{"formula": "fcc Cu Σ9 (221)/[1-10] symmetric tilt GB with Bi substituted for Cu", "case": "80-site bicrystal (narrowest width 5.1 Å, GBs 12 Å apart) with one Bi per 0.39 nm² of GB, stretched normal to the GB plane at 0 K with the lateral cell vectors frozen, strain defined with respect to the clean GB cell's length", "xc": "DFT (r2SCAN)", "remark": "less sure, as a step didn't converge; a rearranged structure's, as it gave way in part first, so it may depend much on the loading steps", "length of the most elongated Cu–Cu bond at the maximum stress [Å]": 4.60, "maximum cavity radius at peak stress, measured to the closest nucleus [Å]": 2.5, "peak sideways sliding between neighbouring atoms at σ_max [Å]": 2.2}